Au2CoSn (space group Fm-3m, No. 225) was studied in PBEsol (remark: not the ground state), where its enthalpy of formation equals 0.22 eV per atom. Within r2SCAN, LaYFe2CSi2 (space group Cm) is found to have an enthalpy of formation of -0.54 eV per atom.